[r2SCAN] S3 Se1 Sn2 (space group R-3m, rhombohedral), (0001) plane strained biaxially by +1.2% (remark: doubtful): static dielectric constant = 13.5
[r2SCAN] Hg2 Mg1 Se2 Te1 (space group Imm2, orthorhombic): softest optical mode frequency at q = 0 (negative if unstable) = 20.98 cm-1
[HSE06] CaRhPtO6 (space group P312): formation enthalpy = -1.02 eV atom⁻¹
[PBEsol] Al1 As1 In3 P1 Sb2 (space group Cm, monoclinic): formation enthalpy = -0.14 eV atom⁻¹